formula  symmetry  system  method  remark  result
rearranged clean β-Ga$_2$O$_3$(010) + 15.3 adsorbed HCl per nm²  -  simulation cell with a 1.37 nm² cross-section parallel to the surface  r2SCAN+rVV10  a rebuilt layer, which a real surface needn't reach  E$_{HOMO}$ of the slab's top half (vs. vacuum level) -7.82 eV; lowest unoccupied eigenvalue of the upper half of the slab, aligned to the vacuum level -3.83 eV
single Cd atom on freestanding pristine monolayer 1H-WS$_2$  -  as-landed position, N$_{sheet}$ = 81 with PBC  r2SCAN+rVV10  -  highest occupied eigenvalue aligned to the electrostatic vacuum potential on the atom's side -5.57 eV; lowest unoccupied molecular orbital (LUMO) energy with respect to the vacuum on the atom's side of the sheet -4.00 eV
amorphous InGaZnO4 of low density (5.24 g/cm³)  -  In atom (bonded to 6 O at 2.10 to 2.39 Å), defect-free, quenched sample 7  LAK on r2SCAN geometries  such values missed their lab check, which had only other elements; a learned potential made the glass  quadrupole coupling constant C_Q of ¹¹⁵In 139 MHz
bare Cu$_2$O(111) surface  -  ordered monolayer of the alcohol C10H5F17O (R-OH → RO* + H*, R = 1H,1H,2H,2H-perfluorodecyl, H* on a surface anion), surface density 1.61 molecules per nm², 1 in each cell  rev-vdW-DF2  a non-stoichiometric surface may be more stable; protons moved, so the layer isn't quite the equation's product; includes a rearrangement of the surface; the reference surface relaxed to a lower form  number of gauche defects in the tails 0 per cell; mean count of surface attachment bonds 1 per molecule; O(molecule)–Cu(surface) bond length 1.94 Å
asymmetric 44.4° grain boundary (1 -11 5)/(-1 -1 1) (Σ21) in fcc Rh  -  -  RPBE  not checked against measurements  γ$_{GB}$ 1.33 J m-2
gas-phase dissociative ionization e⁻ + Bi(NMe2) → Bi⁺ + NMe2 + 2 e⁻  -  -  ωB97M-V//ωB97X-D3(BJ)  not checked against measurements; a ground state's spin is unsure; an atom's spin-orbit lowering may be too small  thermochemical threshold at 0 K 8.78 eV
tungsten  Im$\bar{3}$m, no. 229  substitutional Fe on the W site at the 1/2⟨111⟩ edge dislocation, b = 1/2⟨111⟩, line direction ⟨112⟩, slip plane (110), defect spacing of 7.7 Å along the line  RPBE on PBEsol geometries  the same calculation in r2SCAN missed its lab check  binding energy to the dislocation (positive = attractive) 1.16 eV
reaction Al(N(CH3)2)I2* → Al(N(CH3)2)I* + I* on Al-terminated θ-CuAl2(001)  -  -  RPBE//rev-vdW-DF2  -  activation barrier relative to the adsorbed reactant 0.01 eV; E$_a$,app (from the gas-phase reactant) -1.14 eV
the aqueous oxidation of the Si-Si bond of SiH(OH)2-SiH3 (a cluster model of silicon) by HO2⁻  -  3 further explicit waters, etchant at 1 mol/L, multistep oxidation  r2SCAN-D4/SMD//B3LYP-D4  this method missed its lab check; the change with temperature is unreliable  log10(k$_{Eyring}$/s⁻¹) per bond at 80 °C with 1 mol/L etchant 8.4
amorphous oxide with a metal composition of In:Ga:Zn = 4:1:1  -  O atom (bonded to 2 In and 2 Ga; 3.54 Å from the defect) at interstitial H (charge +1; as a hydroxyl; nearest metals Ga at 2.4 Å, In at 2.6 Å, In at 2.6 Å, In at 2.9 Å and Ga at 3.2 Å)  r2SCAN meta-GGA  not checked against measurements; a learned potential made the glass; without the cell's charged background, about 0.2 eV higher per unit of positive charge; with the core hole its sign may differ  initial-state O 1s binding energy relative to the average for oxygen in the defect-free film 0.13 eV; initial-state contribution to the O 1s binding energy shift, referenced to the same atom with no defect present -0.05 eV
step with initial state cyclo[C(CC)CCC(CH$_3$)(O)CHCH]* and final state CH$_3$C(O)CHCHC(CC)CC* on Ru (10$\bar{1}$1)  -  -  r2SCAN+rVV10//rev-vdW-DF2  not checked against measurements  reaction energy E$_{rxn}$, non-interacting separate adsorbates -0.42 eV
La-Ni-In compound LaNi$_2$In  Pmma, no. 51  crystal structure from r2SCAN, cell edges b, a, c in order of increasing length  PBEsol + Boltzmann transport with a constant relaxation time  the same calculation in r2SCAN missed its lab check on Hall coefficients for a constant mean free path  ordinary Hall coefficient for B ∥ a and ω$_{cτ}$ ≪ 1 at 295 K (R$_H$ < 0 for electrons) 1.79 ×10⁻¹⁰ m³/C; ordinary Hall coefficient R$_0$ at 295 K in a weak field parallel to b (negative for electron-like carriers) -5.64 ×10⁻¹⁰ m³/C; 295 K low-field ordinary Hall coefficient (B along c, electrons negative, holes positive) -0.225 ×10⁻¹⁰ m³/C; ordinary R$_H$ at 295 K (low-field limit, directional average, negative if electron-like) -1.36 ×10⁻¹⁰ m³/C
an isolated pair of neutral Au and Hg atoms  -  lowest electronic state found, head-on collision, by centre-of-mass energy  scalar-relativistic r2SCAN  not checked against measurements  closest-approach distance at 1000 eV 0.798 Å; closest-approach distance at 3000 eV 0.600 Å
HfO2/SiO2 on Si(110)  -  O atom (bonded to 3 Hf at 1.98 to 2.15 Å; 4.3 Å into the amorphous HfO2 from the SiO2/HfO2 interface nearest the channel's upper face) in a stack  r2SCAN ΔSCF on HSE06 geometries  atoms' shifts narrowly missed their lab check; one small model of the interface; includes this model's interface dipole  O 1s core-electron binding-energy shift ΔE$_b$ against the interior average of the amorphous SiO$_2$ on the top face of the channel -2.22 eV
the gas-phase dissociative ionization e⁻ + AsH3 → AsH2⁺ + H + 2 e⁻  -  -  r2SCAN-D4//ωB97X-D3(BJ)  -  thermochemical threshold at 0 K 12.72 eV
Cu_4 on NH-terminated TiN(111), NH filling every site of the next N layer  -  putative global minimum, unreacted with the surface  r2SCAN+rVV10  this method missed its lab check; an idealized termination  E$_b$/n relative to isolated adatoms (positive = attractive) 0.33 eV; energy to remove one atom from the cluster as an isolated adatom 0.29 eV; formation energy per atom relative to the bulk metal 1.73 eV; binding energy per atom relative to free atoms (positive = bound) 2.41 eV; energy cost of dividing into two surface-bound clusters with 2 and 2 atoms 1.13 eV